Simulation summary

Sr$_2$CuP$_2$O$_8$(001) surface (C2/m, No. 12) (6.3 Å thick layer) was studied in PBEsol (remark: not the ground state), where its IP equals 5.42 eV. CsLiPbSe$_2$(110) surface (C2/m, No. 12) (8.6 Å thick layer) was studied in HSE03+SOC, where its IP equals 4.23 eV. Within PBEsol, the (110) surface of SrPo (Fm-3m) (11.9 Å film) is found to have an IP of 3.91 eV. Y$_2$HfO$_5$(001) surface (Cmcm, No. 63) (5.4 Å thick layer) was studied in r2SCAN, where its IP equals 4.15 eV. The (010) surface of Ag2GeTe3 (Cmc21) (3.8 Å film) was studied in PBEsol+D3(BJ), where its IP equals 4.99 eV. In$_2$GaPSb$_2$(100) surface (I-4m2, No. 119) (8.7 Å thick layer) was studied in r²SCAN+SOC, where its IP equals 4.74 eV. The (010) surface of PbSnS2 (C2/m) (16.4 Å film) was studied in r²SCAN+SOC (remark: doubtful: the cells may differ in a second way, such as a distortion that only some of them made, so their differences needn't come from the stated change), where its IP equals 4.51 eV. Within HSE06, the (11-20) surface of In2Al3P3Sb2 (R3m) (4.2 Å film) is found to have an IP of 5.82 eV. Within HISS, AcSCl(110) surface (F-43m, No. 216) (12.3 Å thick layer) is found to have an IP of 5.90 eV. A thin (11-20)-oriented layer of FrLuSe$_2$ (thickness t ≈ 8 Å (ordered-cell indices), Cs substitution at the outermost Fr sites) was studied in r2SCAN, where its IP equals 4.35 eV. Within HSEsol, Pb$_4$SnSe$_2$Te$_3$(010) surface (Cm, No. 8) (4.4 Å thick layer) is found to have an IP of 5.13 eV. LiSeAsS(010) surface (Cm, No. 8) (5.3 Å thick layer) was studied in optB88-vdW, where its IP equals 5.29 eV. Within LDA, a sheet of Sn2Mo2S5Se3 (Cm) (2 layers) (remark: doubtful) is found to have an IP of 5.42 eV. The (110) surface of BaPdS2 (Cmcm) (17.0 Å film) was studied in mTASK, where its IP equals 3.01 eV. The (010) surface of SrTlO2Br (P21/m) (8.7 Å film) was studied in optPBE-vdW, where its IP equals 5.79 eV. Cs$_2$K$_2$OsO$_4$(010) surface (C2/m, No. 12) (12.8 Å thick layer) was studied in r2SCAN, where its IP equals 2.44 eV. CrSbS$_3$(001) surface (Pnma, No. 62) (18.8 Å thick layer) was studied in LDA, where its IP equals 4.87 eV. LiInS$_2$(100) surface (Pna2$_1$, No. 33) (3.4 Å thick layer) was studied in r2SCAN, where its IP equals 6.38 eV. A 2D form of W$_4$MoS$_6$Te$_4$ (Cm, No. 8) (N = 2 layers) was studied in MS0 (remark: doubtful), where its IP equals 4.43 eV. scheelite-type YVO$_4$(101) surface (I4$_1$/a, No. 88) (9.1 Å thick layer) was studied in AM05, where its IP equals 5.82 eV. Within r2SCAN, the (010) surface of Ga2Ge2O7 (C2/m) (12.8 Å film) is found to have an IP of 8.21 eV. The (11-20) surface of CdHgTe2 (P3m1) (9.2 Å film) was studied in HSE06, where its IP equals 5.68 eV. Within r2SCAN, scheelite YNbO$_4$(001) surface (5.4 Å thick layer) is found to have an IP of 7.56 eV. The (110) surface of Al2PAs (I-42d) (9.8 Å film) was studied in HLE16, where its IP equals 6.86 eV. Within PBEsol, KScS$_2$(11-20) surface (R-3m, No. 166) (3.8 Å thick layer) is found to have an IP of 5.39 eV. A neutral Pt-on-S antisite in a sheet of PtS2 (36-atom cell) was studied in r2SCAN (remark: doubtful), where its IP equals 6.39 eV. Within HLE17, a sheet of VNICl3 (P-1) (1 layer) is found to have an IP of 8.30 eV. CuIrS$_2$(100) surface (P2/m, No. 10) (11.8 Å thick layer) was studied in r2SCAN, where its IP equals 4.05 eV. Within PBEsol, the (110) surface of CsKAgSb (Ama2) (5.1 Å film) is found to have an IP of 2.31 eV. CsRhSe$_2$(11-20) surface (R3m, No. 160) (7.8 Å thick layer) was studied in LDA, where its IP equals 3.14 eV. Within r2SCAN, KPbP(11-20) surface (P6$_3$mc, No. 186) (6.2 Å thick layer) is found to have an IP of 3.67 eV. Ag$_2$SnS$_2$Te(100) surface (Cmc2$_1$, No. 36) (6.1 Å thick layer) was studied in HISS, where its IP equals 6.47 eV.